Computed values

compound & space group & system & functional & remark & mean electron mass [m_e] \\
\hline
Li$_2$InGaS$_4$ & No. 82 & - & PBEsol & - & 0.31 \\
KLiCu$_2$Cl$_4$ & No. 23 & - & LDA & - & 0.59 \\
InAl$_3$As$_3$Sb & No. 8 & - & r²SCAN & - & 0.11 \\
BaSrSH$_2$ & No. 12 & - & WC & - & 0.70 \\
CsRbK$_2$Ca$_4$Sb$_4$ & No. 107 & - & PBEsol & - & 0.62 \\
GaNbO$_4$ & No. 30 & - & PBEsol & doubtful & 1.50 \\
Na$_2$AgCl$_3$ & No. 71 & - & PBEsol & - & 0.37 \\
Al$_2$B$_4$SbPAs$_4$ & No. 8 & - & HSE06 & doubtful & 0.33 \\
Cs$_2$Al$_2$P$_2$S & No. 12 & - & r2SCAN+rVV10+SOC & - & 0.41 \\
Al$_2$InB$_3$P$_3$Sb$_3$ & No. 157 & - & PBEsol & - & 0.27 \\
cubic LaAlO$_3$ & - & - & HISS & - & 0.44 \\
Cu2MoSe4 & I-42m & sheet, 4 layers & rVV10 & - & 0.87 \\
Be$_3$HgTe$_3$S & No. 160 & - & HSE06 & - & 0.17 \\
InGeO$_3$ & No. 162 & - & LDA & - & 0.21 \\
Sr2Mn2SnO8 & C2/m & - & r²SCAN & doubtful & 1.87 \\
In$_6$AlGaPtO$_8$ & No. 216 & - & PBEsol & - & 0.13 \\
Ba$_2$Pb$_6$Se$_5$S$_3$ & No. 139 & - & PBEsol & - & 0.14 \\
Bi2Sb4S3Te6 & Cm & sheet, 1 layer & rVV10 & - & 0.13 \\
YHBrI & No. 164 & two-dimensional crystal, 2 monolayers & r2SCAN+D3(BJ) & - & 1.50 \\
Hf$_4$SnS$_{10}$ & No. 12 & - & r2SCAN+D3(BJ) & - & 0.57 \\
Cd5 S1 Se1 Te3 & Cm, no. 8 & - & HISS & - & 0.12 \\
Tl$_2$InWO$_3$F$_3$ & No. 146 & - & PBEsol & - & 1.42 \\
SbAt$_3$ & No. 148 & - & r2SCAN+D3(BJ) & - & 0.36 \\
Sr5Nb4O15 & P-3m1 & - & r²SCAN & - & 0.86 \\